First-principles data

Task: estimate the PBEsol result for PbInPd₆ [P4/mmm] (remark: doubtful: it includes the strain energy of another functional's geometry).
Answer: mixing enthalpy with respect to Pm3̄m Pd₃In and Pm3̄m Pd₃Pb 3.729 meV per atom

Q: What does r2SCAN give for Pb₃InPd₁₂ [Im3̄m]?
A: The mixing enthalpy with respect to Pm3̄m Pd₃In and Pm3̄m Pd₃Pb is 3.759 meV per atom.